- Sc4RhNi2 (R-3m): HSE06 N(E) within ~0.2 eV of EF 0.382 states/eV per atom
- rhombohedral InBiTe2 (R3m, #160), (11-20) surface, 6.6 Å film: r2SCAN calculated bandgap energy 0.58 eV
- orthorhombic Sr2NiPt5Ga8 (Imma, #74), far pair: r2SCAN minimum Ni–Ni separation 4.964 Å
- monoclinic CdZn2Se3 (P21/m, #11), 2D sheet, 1 layer: rVV10 calculated Eg^dir 1.894 eV
- tetragonal ordered CuIn0.5Al0.5Se2 (I-42m, #121), (100) surface, 8.5 Å film: r2SCAN electron affinity 4.29 eV
- orthorhombic NbCoGe (Pnma, #62), (010) surface, 7.4 Å film: vdW-DF2 (remark: doubtful: it includes the strain energy of another functional's geometry) surface energy σ 1.75 J m-2
- orthorhombic ruthenium diboride, Ga-for-Ru substitution (Ga_{Ru}), 1 in 8: PBEsol N(E) within ~0.4 eV of EF 0.276 states/eV per atom
- trigonal MgRh3In2 (P-3m1, #164): HSE06 N(E) within ~0.2 eV of EF 0.198 states/eV per atom
- monoclinic ordered SrScAgTe0.5Se2.5 (Cm, #8): r2SCAN threshold energy for strong absorption (10 per micrometer) 2.300 eV, reflectivity R(λ = 589 nm) 29.49 %, RI at 589 nm 3.369, absorption index k at 589 nm 0.155, RI at 193 nm 1.909, absorption index k at 193 nm 1.766
- orthorhombic Pb2SnS3 (Pmmn, #59), (010) surface, 18.6 Å film: HSE06 ionisation energy 4.47 eV
- cubic ErCu2In (Fm-3m, #225), (110) surface, 4.6 Å film: r2SCAN work function 3.19 eV
- tetragonal ordered In0.25Ga0.25Al0.5P (P-4m2, #115), neutral In vacancy (V_{In}), 32-atom cell: HSE06 (remark: doubtful) calculated width of the largest electronic gap close to EF 1.107 eV, net spin magnetization integrated over the cell 1 μB, highest spin moment of any atom 0.134 μB
- monoclinic Ge2SbS3 (P21/m, #11), 2D sheet, 2 layers: LDA work function 5.16 eV
- orthorhombic NiCu3Ag3Zn (Amm2, #38): mBEEF (remark: doubtful: it includes the strain energy of another functional's geometry) mixing energy relative to NiCu6Zn and NiAg6Zn in the P4/mmm structure 57.06 meV atom⁻¹
- hexagonal molybdenum monoarsenide (P-6m2, #187), (11-20) surface, 5.0 Å film: r2SCAN N(E) within ~0.2 eV of EF 0.434 states/eV per atom
- CuTiO3 (P-1), N substituting for O (site 3 of 3), 1 in 18: HSEsol (remark: doubtful) calculated width of the largest electronic gap close to EF 1.693 eV
- monoclinic AuZn5 (P21/m, #11): PET-MAD-S 1.6 (machine-learned potential) (remark: doubtful) lowest optical-branch frequency at the BZ center (negative for an imaginary mode) 47.77 cm⁻¹
- tetragonal ordered CsSrP0.5As0.5 (P4mm, #99), neutral Sr vacancy (V_{Sr}), 24-atom cell: LDA (remark: doubtful: the moment doesn't fit the electron count, so bands are partly filled on this k-mesh) net spin magnetization integrated over the cell 1.865 μB, highest spin moment of any atom 0.150 μB
- triclinic TaWS3Te (P1, #1): r²SCAN+rVV10 cell length a 3.274 Å, lattice parameter b 5.760 Å, unit-cell parameter c 13.65 Å
- cubic ScTaFe4 (F-43m, #216), Nb-for-Ta substitution (Nb_{Ta}), 1 in 4: r2SCAN cell length a 6.945 Å, ⟨d⟩ from the doped site to its 16 NNs 2.918 Å, atomic volume change ΔΩ/Ω0 0.204 %
- trigonal AgInP2Se6 (P-31c, #163): HSE06+D3(BJ) calculated width of the largest electronic gap close to EF 1.535 eV, calculated HOMO-LUMO energy gap ΔEHL 1.535 eV
- hexagonal HfZr2TaN4 (P-6m2, #187): HSE06 N(E) within ~0.4 eV of EF 0.267 states/eV per atom
- rhombohedral lead metastannate (R-3, #148), (11-20) surface, 5.5 Å film: PBEsol ionisation energy 6.26 eV
- tetragonal BeSiSb2 (I-42d, #122), B-for-Si substitution (B_{Si}), 1 in 8: PET-OMat-S (machine-learned potential) substitution energy 1.00 eV